DFT results

Task: estimate the HSE06 result for Mg on Hf's site next to Y on Hf's site in monoclinic HfO2 (space group P21/c) (charge 0, spin 1/2, about C1 symmetry, nucleus: Y with 7 O at 2.16 to 2.39 Å, part of the defect, 3.23 Å from the atom with the most spin) (remark: the isotropic part lacks core polarization).
Answer: principal ⁸⁹Y hyperfine value (smallest in size) 0.02 MHz, principal ⁸⁹Y hyperfine value (middle in size) 0.19 MHz and principal ⁸⁹Y hyperfine value (largest in size) -2.33 MHz

Task: estimate the r²SCAN with semicore states result for an O atom (bonded to 1 In and 3 Ga at 1.89 to 2.45 Å) in amorphous In-Ga oxide (In:Ga = 1:2) (defect-free, quenched sample 7) (remark: such values missed their lab check; a learned potential made the glass).
Answer: quadrupole coupling C_Q of ¹⁷O 3.31 MHz

Task: estimate the RPBE on rescaled r²SCAN geometries result for a free-standing 1.3 nm diameter [100] nanowire of HfSi2 (space group Cmcm) (30 atoms per repeat, as Hf10Si20, 300 K, current along the wire) (remark: not checked against measurements; partly reconstructed from the ideal cut).
Answer: ballistic conductance 4.09 G₀, ballistic conductance per cross-sectional area 0.234 ×10¹⁵ S/m², ratio to the bulk's ballistic conductance per area 0.617 and ratio to the bulk's conductivity (at the same constant relaxation time) 0.245

Q: What does LAK on r²SCAN geometries give for an O atom (bonded to 1 Ga and 3 Zn; 2.72 Å from the defect) at interstitial H (charge -1; as H on metal; nearest metals Zn at 1.7 Å, Zn at 2.0 Å, Zn at 2.4 Å, Zn at 2.5 Å and Zn at 2.9 Å) in amorphous GaZnO_x (Ga/Zn = 1/5) (remark: such values missed their lab check; a learned potential made the glass; usually not the lowest form at this charge)?
A: The quadrupole coupling C_Q of ¹⁷O is -1.51 MHz.

Task: estimate the r²SCAN molecular dynamics result for the recoil ejection of AlF from the surface of F/Al(111) at a coverage of 4.8 atoms/nm² (recoil of 5.486 eV along the outward normal given to the entire AlF group with the ligands it shares with neighbours, 8 Al–Al and 1 F–Al surface bonds, Al 4.36 Å beneath the top atom, cell area 0.83 nm², 0 K, one trajectory).
Answer: force pulling the AlF back (at 154.19 fs) 0.14 eV/Å, force pulling the AlF back (at 190.15 fs) 0.18 eV/Å, force pulling the AlF back (at 229.38 fs) 0.25 eV/Å and force pulling the AlF back (at 275.14 fs) 0.02 eV/Å

Task: estimate the r2SCAN result for the Al-As pair (AlSi–AsSi) in 4H-SiC (space group P6$_{3}$mc) (4H polytype, charge 0, on the Si site with 4 C at 1.89 to 1.90 Å and the Si site with 4 C at 1.88 to 1.89 Å, atom: As with 4 C at 1.89 to 1.93 Å, part of the defect).
Answer: Bader charge of As (ground state) 1.34 e

Q: What does HSE06 on r²SCAN geometries give for an H on metal at an O vacancy holding one H (charge -1; with two electrons trapped on metals) in a-InGaZnO (In:Ga:Zn = 1:1:4) (remark: such values missed their lab check, which had only other elements; a learned potential made the glass; most sites may ionize in a larger cell; some sites include a lasting rearrangement of the glass; most sites are probably less stable than at charge +1)?
A: The size of the quadrupole coupling C_Q of ²H (mean over 22 sites) is 0.062 MHz, the size of the quadrupole coupling C_Q of ²H (lowest of 22 sites) is 0.034 MHz, the size of the quadrupole coupling C_Q of ²H (highest of 22 sites) is 0.086 MHz, the scatter (1σ) of the size of the quadrupole coupling C_Q of ²H (over 22 sites) is 0.015 MHz, the size of the quadrupole coupling C_Q of ²H (mean over the 5 sites where it's bonded to 1 Ga and 1 Zn) is 0.067 MHz and the size of the quadrupole coupling C_Q of ²H (mean over the 3 sites where it's bonded to 1 In and 1 Zn) is 0.054 MHz.

Q: What does RPBE//rev-vdW-DF2 give for the reaction Si2H6* → SiH3SiH2* + H* on Si-terminated CoSi2(111) precovered with 2.7 Me-amd per nm² (1.49 nm² cell, Me-amd: N,N'-dimethylacetamidinate) (remark: not checked against measurements; the layer rearranges into a lower form than its reference; the layer rearranges into a higher form than its reference, and a lower one may exist; the layer has a lower arrangement that the search missed)?
A: The reaction energy (each species adsorbed separately) is 0.62 eV.

Q: What does harmonic transition-state theory on RPBE//rev-vdW-DF2 give for the surface reaction SiH$_{2}$Cl$_{2}$* → SiHCl$_{2}$* + H* on silicon-terminated NiSi$_{2}$(111) precovered with 5.2 CH$_{2}$CHCH$_{2}$/nm² (simulation cell of 1.15 nm² in the surface plane) (remark: the surface itself rearranges; the layer has a lower arrangement that the search missed; the barrier may be too high, as the path starts above the reactants' lowest state; the layer rearranges into a higher form than its reference, and a lower one may exist; the search may have missed a lower arrangement of the layer)?
A: The log10 of the backward rate constant in s⁻¹ (300 °C, per site at unit coverages) is -3.2.

Task: estimate the r2SCAN result for an O atom (neighbours Ga at 1.85 Å (which has 4 O), Ga at 2.08 Å (5 O), In at 2.12 Å (5 O); 2.16 Å from the defect) at an O vacancy (charge +2; the missing O was bonded to 1 In and 3 Ga; nearest metals In at 2.0 Å, Ga at 2.3 Å, Ga at 2.3 Å, Ga at 2.6 Å and Ga at 3.4 Å) in amorphous In-Ga-Zn oxide (In:Ga:Zn = 1:2:1) (remark: not checked against measurements; a learned potential made the glass; includes a lasting rearrangement of the glass; without the cell's charged background, about 0.2 eV higher per unit of positive charge; with the core hole its sign may differ).
Answer: initial-state O 1s binding-energy shift (relative to its element's mean in the defect-free film) 0.63 eV and initial-state O 1s binding-energy shift (relative to the same atom without the defect) 0.57 eV

Q: What does DD-PBE0 on HSE06 geometries give for the Fe-Mg pair (FeGa–MgGa) in β-Ga$_{2}$O$_{3}$ (space group C2/m) (charge -1, spin 5/2, on the Ga site with 6 O at a mean 2.00 Å and the Ga site with 6 O at a mean 2.00 Å, about C1 symmetry, nucleus: Mg with 6 O at 2.00 to 2.14 Å, part of the defect, 3.01 Å from the atom with the most spin) (remark: the isotropic part lacks core polarization)?
A: The isotropic ²⁵Mg hyperfine coupling a is -0.24 MHz and the axial ²⁵Mg hyperfine coupling b (A∥ = a + 2b) is -0.17 MHz.

Q: What does TASK give for a regular As-As bond with added NH near the interface of Al2O3 on As-terminated In0.5Ga0.5As(001) (1.2 Å into the In0.5Ga0.5As from interface 1, the upper As-terminated (001) face of In0.5Ga0.5As against Al2O3) (remark: one site in one model; one charge is only metastable; a lower structure may be missing; includes a wider rearrangement of the stack; the same calculation in HSE06 missed its lab check)?
A: The transition level above valence band of In0.5Ga0.5As (+1/0) is -0.02 eV.

Task: estimate the r²SCAN+rVV10 result for the band of the symmetric C-H stretch of CH3 bonded to N (4 modes per cell) at the reacting site after the step O-SiMe3* + SiH(NMe2)3 → O-SiH(NMe2)2* + SiMe3(NMe2) (earlier: SiMe3(NMe2) binds at O-H and loses NMe2 as HNMe2) on α-cristobalite SiO$_{2}$(101) surface with 4.9 single silanol groups per nm² (lateral cell size 1.6 nm²) (remark: not checked against measurements; the product may have lower forms).
Answer: infrared intensity (per cell, field normal to the surface) 55 km/mol

Q: What does ωB97X-D3(BJ) give for the transition state of the gas-phase abstraction SiH(N(CH3)2)3 + NH2 → SiH(N(CH2)(CH3))(N(CH3)2)2 + NH3 (along the doublet reaction coordinate)?
A: The magnitude of the imaginary frequency is 1059 cm-1, the total Hirshfeld charge on the first reactant's atoms is 0.10 e and the net spin population on the first reactant's atoms is 0.40.

Task: estimate the HSE06 on r²SCAN+rVV10 geometries result for Hf$_{0.5}$Zr$_{0.5}$O$_{2}$ in the tetragonal P42/nmc structure with Sr replacing 6.25% of the cations, charge-balanced by vacancies on 3.12% of the O sites (lattice-matched to the polar phase's (111) plane under 0% biaxial strain, own minimum-energy orientation, cation disorder from a single Hf$_{15}$Zr$_{15}$Sr$_{2}$O$_{62}$ SQS) (remark: the same calculation in r2SCAN+rVV10 missed its lab check; the tetragonal cell is distorted, and is tetragonal only on average).
Answer: energy relative to the polar Pca21 film -19.0 meV per formula unit

Q: What does r²SCAN+rVV10//rev-vdW-DF2 give for AlH3(N(CH3)3) adsorbed on Ir(111) precovered with 2.5 Me-amd per nm² (1.61 nm² cell, Me-amd: N,N'-dimethylacetamidinate) (remark: the same calculation in rev-vdW-DF2 missed its lab check on clean surfaces; it may split as it lands; the clean surface's cell may differ in width)?
A: The change in adsorption energy from the clean surface (positive if weaker) is 1.09 eV.